Computed values

compound  case  functional  remark  result
bis(cyclopentadienyl)ruthenium adsorbed on a bare Rh(111) slab  coverage 1.01 per nm², intact  r2SCAN+rVV10  partly dissociated, with a bond stretched by over 18%; at best metastable, as a reacted form is lower in r2SCAN+rVV10  deformation energy of the surface 0.27 eV; E(adsorbate in adsorbed geometry) − E(relaxed free adsorbate) 5.42 eV; adsorbate-slab interaction energy, excluding deformation energies -7.72 eV; E_c^nl contribution to E_ads -1.13 eV
Hf(NMe2)4 adsorbed on fluorinated rutile TiO2(110), with 5.2 terminal F and 5.2 bridging F per nm²  coverage 0.87 per nm², intact  r2SCAN+rVV10  the gap nearly closes, so it's sensitive to the cell and method; the surface is metastable, as it has a lower form; at best metastable, as a reacted form is lower in r2SCAN+rVV10  deformation energy of the surface 2.96 eV; E(adsorbate in adsorbed geometry) − E(relaxed free adsorbate) 2.97 eV; adsorbate-slab interaction energy, excluding deformation energies -8.74 eV; E_c^nl contribution to E_ads -0.87 eV
acetone adsorbed on bare θ-TaN(0001), ending in Ta  coverage 1.12 per nm², intact  r2SCAN+rVV10  the surface is metastable, as it has a lower form  deformation energy of the surface 0.10 eV; E(adsorbate in adsorbed geometry) − E(relaxed free adsorbate) 3.53 eV; adsorbate-slab interaction energy, excluding deformation energies -6.73 eV; E_c^nl contribution to E_ads -0.44 eV
TiBr4 adsorbed on amorphous Al2O3 with 7.2 OH per nm²  coverage 0.90 per nm², intact  r2SCAN+rVV10  partly dissociated, with a bond stretched by over 18%; one small patch, and a learned potential made the glass; the surface is metastable, as it has a lower form; a bond of the surface opens  deformation energy of the surface 3.01 eV; E(adsorbate in adsorbed geometry) − E(relaxed free adsorbate) 2.53 eV; adsorbate-slab interaction energy, excluding deformation energies -7.26 eV; E_c^nl contribution to E_ads -0.60 eV; ΔZPVE upon adsorption 0.01 eV; highest harmonic wavenumber of the adsorbate 373 1/cm
ZrF4 adsorbed on the bare (111) facet of Cu  coverage 1.14 per nm², intact  r2SCAN+rVV10  -  deformation energy of the surface 0.01 eV; E(adsorbate in adsorbed geometry) − E(relaxed free adsorbate) 0.22 eV; adsorbate-slab interaction energy, excluding deformation energies -0.84 eV; E_c^nl contribution to E_ads -0.32 eV; ΔZPVE upon adsorption 0.00 eV; highest harmonic wavenumber of the adsorbate 666 1/cm
MoOCl4 adsorbed on the bare (0001) facet of Co  coverage 1.19 per nm², intact  r2SCAN+rVV10  at best metastable, as a reacted form is lower in r2SCAN+rVV10  deformation energy of the surface 0.35 eV; E(adsorbate in adsorbed geometry) − E(relaxed free adsorbate) 3.65 eV; adsorbate-slab interaction energy, excluding deformation energies -8.32 eV; E_c^nl contribution to E_ads -0.85 eV; ΔZPVE upon adsorption -0.02 eV; highest harmonic wavenumber of the adsorbate 557 1/cm
SiH2Cl2 on bare beta-Mo2N(001)  coverage 0.69 per nm², intact  r2SCAN+rVV10  the surface is metastable, as it has a lower form; at best metastable, as a reacted form is lower in r2SCAN+rVV10  deformation energy of the surface 0.31 eV; E(adsorbate in adsorbed geometry) − E(relaxed free adsorbate) 2.29 eV; adsorbate-slab interaction energy, excluding deformation energies -4.30 eV; E_c^nl contribution to E_ads -0.48 eV; ΔZPVE upon adsorption 0.01 eV; highest harmonic wavenumber of the adsorbate 1596 1/cm
neopentane adsorbed on α-cristobalite SiO2(101) with 4.9 single silanols per nm²  coverage 0.61 per nm², intact  r2SCAN+rVV10  -  deformation energy of the surface 0.05 eV; E(adsorbate in adsorbed geometry) − E(relaxed free adsorbate) 0.01 eV; adsorbate-slab interaction energy, excluding deformation energies -0.40 eV; E_c^nl contribution to E_ads -0.23 eV
HCl on an AlN(0001) slab with OH on three out of four top Al atoms and H2O on the others  coverage 1.00 per nm², intact  r2SCAN+rVV10  the slab has an unscreened polarization field; the surface is metastable, as it has a lower form; at best metastable, as a reacted form is lower in r2SCAN+rVV10  deformation energy of the surface 0.04 eV; E(adsorbate in adsorbed geometry) − E(relaxed free adsorbate) 0.01 eV; adsorbate-slab interaction energy, excluding deformation energies -0.27 eV; E_c^nl contribution to E_ads -0.10 eV; ΔZPVE upon adsorption 0.05 eV; highest harmonic wavenumber of the adsorbate 2767 1/cm
C2H5SH(ads) on clean Pd(111)  coverage 0.95 per nm², intact  r2SCAN+rVV10  -  deformation energy of the surface 0.10 eV; E(adsorbate in adsorbed geometry) − E(relaxed free adsorbate) 0.03 eV; adsorbate-slab interaction energy, excluding deformation energies -1.70 eV; E_c^nl contribution to E_ads -0.42 eV
H2S on 1 ML H-capped Ge(110) (one H atop each top Ge)  coverage 0.74 per nm², intact  r2SCAN+rVV10  -  deformation energy of the surface 0.00 eV; E(adsorbate in adsorbed geometry) − E(relaxed free adsorbate) 0.00 eV; adsorbate-slab interaction energy, excluding deformation energies -0.15 eV; E_c^nl contribution to E_ads -0.09 eV; ΔZPVE upon adsorption 0.03 eV; highest harmonic wavenumber of the adsorbate 2699 1/cm
SiH4 adsorbate on dimerized Si0.5Ge0.5(100), 2×1 reconstruction, every dimer atom carrying exactly one H  coverage 0.82 per nm², intact  r2SCAN+rVV10  one random arrangement of the alloy  deformation energy of the surface 0.00 eV; E(adsorbate in adsorbed geometry) − E(relaxed free adsorbate) 0.00 eV; adsorbate-slab interaction energy, excluding deformation energies -0.20 eV; E_c^nl contribution to E_ads -0.14 eV; ΔZPVE upon adsorption 0.03 eV; highest harmonic wavenumber of the adsorbate 2238 1/cm
TiF4/NH-terminated TiN(111), NH filling the next N layer  coverage 1.08 per nm², intact  r2SCAN+rVV10  an idealized termination  deformation energy of the surface 1.10 eV; E(adsorbate in adsorbed geometry) − E(relaxed free adsorbate) 2.61 eV; adsorbate-slab interaction energy, excluding deformation energies -4.48 eV; E_c^nl contribution to E_ads -0.34 eV; ΔZPVE upon adsorption 0.01 eV; highest harmonic wavenumber of the adsorbate 667 1/cm
N2O adsorbed on β-Si3N4(0001) with 6.0 F and 6.0 NH per nm²  coverage 0.67 per nm², intact  r2SCAN+rVV10  -  deformation energy of the surface 0.00 eV; E(adsorbate in adsorbed geometry) − E(relaxed free adsorbate) 0.00 eV; adsorbate-slab interaction energy, excluding deformation energies -0.26 eV; E_c^nl contribution to E_ads -0.13 eV; ΔZPVE upon adsorption 0.02 eV; highest harmonic wavenumber of the adsorbate 2345 1/cm
C2H6 adsorbed at the bare (110) facet of RuAl  coverage 1.00 per nm², intact  r2SCAN+rVV10  -  deformation energy of the surface 0.01 eV; E(adsorbate in adsorbed geometry) − E(relaxed free adsorbate) 0.03 eV; adsorbate-slab interaction energy, excluding deformation energies -0.49 eV; E_c^nl contribution to E_ads -0.23 eV
SiCl4 adsorbed on bare NiAl(110)  coverage 1.08 per nm², intact  r2SCAN+rVV10  at best metastable, as a reacted form is lower in r2SCAN+rVV10  deformation energy of the surface 0.00 eV; E(adsorbate in adsorbed geometry) − E(relaxed free adsorbate) 0.00 eV; adsorbate-slab interaction energy, excluding deformation energies -0.37 eV; E_c^nl contribution to E_ads -0.28 eV; ΔZPVE upon adsorption 0.01 eV; highest harmonic wavenumber of the adsorbate 616 1/cm
H2O adsorbed at the bare (111) facet of Cu2O  coverage 0.81 per nm², intact  r2SCAN+rVV10  -  deformation energy of the surface 0.40 eV; E(adsorbate in adsorbed geometry) − E(relaxed free adsorbate) 0.03 eV; adsorbate-slab interaction energy, excluding deformation energies -1.47 eV; E_c^nl contribution to E_ads -0.12 eV; ΔZPVE upon adsorption 0.11 eV; highest harmonic wavenumber of the adsorbate 3765 1/cm
H2Se on clean NiSi(010) (Pnma setting, b the shortest axis)  coverage 0.89 per nm², intact  r2SCAN+rVV10  the thin slab distorts; the surface is metastable, as it has a lower form; at best metastable, as a reacted form is lower in r2SCAN+rVV10  deformation energy of the surface 0.11 eV; E(adsorbate in adsorbed geometry) − E(relaxed free adsorbate) 0.01 eV; adsorbate-slab interaction energy, excluding deformation energies -0.98 eV; E_c^nl contribution to E_ads -0.21 eV; ΔZPVE upon adsorption 0.06 eV; highest harmonic wavenumber of the adsorbate 2295 1/cm
Cl/GaAs(110) (atomic adsorption, surface precovered with one OH per top Ga and one H per top As)  coverage 0.74 per nm²  r2SCAN+rVV10  a bond of the surface opens  deformation energy of the surface 2.36 eV; adsorbate-slab interaction energy, excluding deformation energies -4.89 eV; E_c^nl contribution to E_ads -0.06 eV; ΔZPVE upon adsorption 0.03 eV; highest harmonic wavenumber of the adsorbate 368 1/cm
AlMeCl2 adsorbed on bare monoclinic ZrO2(-111)  coverage 0.75 per nm², intact  r2SCAN+rVV10  -  deformation energy of the surface 0.79 eV; E(adsorbate in adsorbed geometry) − E(relaxed free adsorbate) 0.90 eV; adsorbate-slab interaction energy, excluding deformation energies -5.02 eV; E_c^nl contribution to E_ads -0.40 eV
HNMe2 adsorbed on Ir(111), with a quarter layer of O in fcc hollows (2×2)  coverage 0.98 per nm², intact  r2SCAN+rVV10  -  deformation energy of the surface 0.18 eV; E(adsorbate in adsorbed geometry) − E(relaxed free adsorbate) 0.08 eV; adsorbate-slab interaction energy, excluding deformation energies -2.10 eV; E_c^nl contribution to E_ads -0.45 eV
BuSH adsorbed on bare Ru(0001)  coverage 0.99 per nm², intact  r2SCAN+rVV10  at best metastable, as a reacted form is lower in r2SCAN+rVV10  deformation energy of the surface 0.10 eV; E(adsorbate in adsorbed geometry) − E(relaxed free adsorbate) 0.06 eV; adsorbate-slab interaction energy, excluding deformation energies -2.25 eV; E_c^nl contribution to E_ads -0.58 eV
CoCp2 adsorbed on Si(111), with one H on each top Si atom  coverage 0.87 per nm², intact  r2SCAN+rVV10  the gap nearly closes, so it's sensitive to the cell and method  deformation energy of the surface 0.00 eV; E(adsorbate in adsorbed geometry) − E(relaxed free adsorbate) 0.01 eV; adsorbate-slab interaction energy, excluding deformation energies -0.41 eV; E_c^nl contribution to E_ads -0.33 eV
ZnEt2 adsorbed on hydroxylated monoclinic HfO2(-111), with 2.3 terminal OH and 2.3 bridging OH per nm²  coverage 0.76 per nm², intact  r2SCAN+rVV10  -  deformation energy of the surface 0.63 eV; E(adsorbate in adsorbed geometry) − E(relaxed free adsorbate) 0.88 eV; adsorbate-slab interaction energy, excluding deformation energies -3.11 eV; E_c^nl contribution to E_ads -0.58 eV